First-principles data

| compound | symmetry | method | result |
|---|---|---|---|
| orthorhombic AgHg₂BS₄ | Pmn2₁ | DFT-r2SCAN | density ρ 6.46 g/cm³; E_compound − E_competing phases 29 meV/atom; cohesive energy E_c 3.00 eV per atom |
| Y4O | C2/c | r²SCAN+rVV10 | density ρ 4.28 g/cm³ |